DFT results

crystal & symmetry & case & method & remark & result \\
\hline
Zr3Ta3NiGe2 & P-62m & - & PBEsol & - & formation energy -0.4 eV atom⁻¹ \\
(001) Au5In2 surface & C2/c & 11.3 Å film & PBEsol & - & surface formation energy 1.0 J m⁻² \\
Ag3Cd2HgP3S12 & C2 & - & PET-MAD-S 1.6 (machine-learned potential) & - & bulk elastic modulus 33 GPa \\
Al4In2N5As & P1 & - & r2SCAN & - & CBM effective mass 0.21 mₑ \\
(10-10) TiV2 surface & P63/mmc & 13.0 Å film & HSE06 & - & DOS near EF (about ±0.2 eV) 1.124 states/eV per atom \\
Ta12SnAu3 & Fm-3 & - & SG4 & - & cell volume per atom 18 Å^3/atom \\
La2CoIr3 & R-3m & - & MACE-MPA-0 (machine-learned potential) & - & polycrystalline transverse sound velocity 1.655 km/s; Debye temperature from elastic wave velocities 209.8 K \\
(11-20) CoPdSi4 surface & R-3m & 7.7 Å film & GAM & - & DOS near EF (about ±0.2 eV) 0.417 states/eV per atom \\
La3MnGaS7 & P63 & - & PBEsol & not the ground state & max. atomic spin moment ms 4.177 Bohr magnetons \\
(100) Sr2SnSb2 surface & P4/mbm & 16.4 Å film & HSE06 & - & calculated band gap 0.0 eV \\
TiTa3O6 & R-3 & neutral H interstitial defect, 40-atom cell & r2SCAN+D3(BJ) & - & total magnetic moment per cell 1 Bohr magnetons; max. atomic spin moment ms 0.188 Bohr magnetons \\
Mg2Pd5Ag2Au3 & C2/m & - & EAM (force field) & - & bulk elastic modulus 135 GPa \\